Calculated properties

crystal; symmetry; system; method; result
ZnSO4(111) slab; Cmcm, #63; a half-occupied layer of Zn termination above O; r2SCAN; shift of the outer Zn atoms toward the vacuum, relative to the slab midplane -0.91 Å
Ba6PdAg(0001) slab; P-31c, #163; a half-occupied layer of Ag termination above 3 Ba; r2SCAN; shift of the outer Ag atoms toward the vacuum, relative to the slab midplane 0.02 Å